Q: What does ωB97X-D3(BJ) give for the transition state of the gas-phase protolysis InCp + CH3C(O)OH → In(CH3C(O)O) + CpH (singlet PES)?
A: The breaking In–C bond length is 2.87 Å, the order of the breaking indium-carbon bond from Mayer analysis is 0.62, the breaking H–O bond length is 1.26 Å, the order of the breaking hydrogen-oxygen bond from Mayer analysis is 0.42, the length of the developing indium–oxygen bond is 2.37 Å and the Mayer bond order of the forming In-O bond is 0.32.

Q: What does ωB97X-D3(BJ) give for the vapor-phase conversion of In(CH3)3 to In(CH3C(O)O)(CH3)2 by protonolysis with CH3C(O)OH (byproduct CH4)?
A: The In–C bond distance (reacting bond, first reactant) is 2.15 Å, the In-C Mayer BO (reacting bond, reactant 1) is 1.03, the net charge on the In atom in reactant 1 by Hirshfeld partitioning is 0.60 e, the bond distance d(H–O) (reactant 2, reacting bond) is 0.97 Å and the BO_Mayer(H–O) of the reacting bond in reactant 2 is 0.95.